Crystal  Case  Functional  Remark  Result
Si(001)/SiO2 interface, model 3  Si dangling bond (backed by three Si, a centre of the Pb family) with added OH near the interface, depth in Si = 0.9 Å, relative to interface 1  r2SCAN  one site in one model; the site was built around H, so may be tight; a lower structure may be missing; the passivant also bonds to other atoms; its rebonding leaves an atom further out short of a bond; its depth differs with its charge; not checked against measurements  Eb (positive if bound) relative to an isolated OH radical at fixed charge +1 3.83 eV
N dangling bond (backed by three Ga) with added OH near the interface of Al2O3 on GaN(0001)  1.3 Å inside GaN from interface 2, Al2O3/GaN on the (000-1) N face  HISS  one site in one model; the site was built around H, so may be tight; a lower structure may be missing; its depth differs with its charge; not checked against measurements  Eb (positive if bound) relative to an isolated OH radical at fixed charge 0 2.08 eV; Eb (positive = bound) vs. free OH radical, EF = E_VBM of GaN 2.08 eV; binding energy (positive if bound) relative to a free OH radical, Fermi level at mid-gap of GaN 1.84 eV; Eb (positive = bound) vs. free OH radical, EF = E_CBM of GaN -0.19 eV
three-N-backbonded Ga dangling bond plus OH near the interface between Si3N4 and the polar faces of GaN  0.6 Å inside GaN from interface 1, Si3N4/GaN on the (0001) Ga face  HSE06  one site in one model; the defect moves or rebonds away from this site; the site was built around H, so may be tight; a lower structure may be missing; the passivant also bonds to other atoms; its depth differs with its charge; not checked against measurements  Eb (positive = bound) vs. free OH radical, EF = E_CBM of GaN 4.36 eV
an As dangling bond (backed by two Ga and one As) with added OH near the interface of Al2O3 on As-terminated GaAs(001)  1.2 Å into the GaAs from interface 2, the lower As-terminated (001) face of GaAs against Al2O3  HSE06  one site in one model; the site was built around H, so may be tight; a lower structure may be missing; the passivant also bonds to other atoms; not checked against measurements  Eb (positive = bound) vs. free OH radical, EF = E_VBM of GaAs 3.34 eV